| formula | space group | case | theory | remark | result |
|---|---|---|---|---|---|
| LaPt2Ge2 | P4/nmm | r2SCAN structure | LAK | - | specific Sharvin conductance, (001) plane 0.241 ×10¹⁵ S/m²; specific Sharvin conductance, (100) plane 0.643 ×10¹⁵ S/m²; specific Sharvin conductance, (110) plane 0.640 ×10¹⁵ S/m²; specific Sharvin conductance, (101) plane 0.598 ×10¹⁵ S/m²; specific Sharvin conductance, (111) plane 0.614 ×10¹⁵ S/m² |
| LuNi2Si2 | I4/mmm | - | LAK | not checked against measurements | specific Sharvin conductance, (001) plane 0.861 ×10¹⁵ S/m²; specific Sharvin conductance, (100) plane 0.704 ×10¹⁵ S/m²; specific Sharvin conductance, (110) plane 0.665 ×10¹⁵ S/m²; specific Sharvin conductance, (101) plane 0.743 ×10¹⁵ S/m²; specific Sharvin conductance, (111) plane 0.694 ×10¹⁵ S/m²; direction-averaged specific Sharvin conductance 0.766 ×10¹⁵ S/m² |
| CuSe2 | Pnnm | r2SCAN structure, axes c < a < b | r2SCAN + SOC | - | specific Sharvin conductance, (001) plane 0.518 ×10¹⁵ S/m²; specific Sharvin conductance, (100) plane 0.596 ×10¹⁵ S/m²; specific Sharvin conductance, (010) plane 0.447 ×10¹⁵ S/m²; specific Sharvin conductance, (110) plane 0.576 ×10¹⁵ S/m²; specific Sharvin conductance, (101) plane 0.548 ×10¹⁵ S/m²; specific Sharvin conductance, (011) plane 0.524 ×10¹⁵ S/m² |
| HfRhGe | Pnma | r2SCAN structure, axes b < a < c | DFT-PBEsol | - | specific Sharvin conductance, (001) plane 0.495 ×10¹⁵ S/m²; specific Sharvin conductance, (100) plane 0.378 ×10¹⁵ S/m²; specific Sharvin conductance, (010) plane 0.465 ×10¹⁵ S/m²; specific Sharvin conductance, (110) plane 0.445 ×10¹⁵ S/m²; specific Sharvin conductance, (101) plane 0.443 ×10¹⁵ S/m²; specific Sharvin conductance, (011) plane 0.485 ×10¹⁵ S/m² |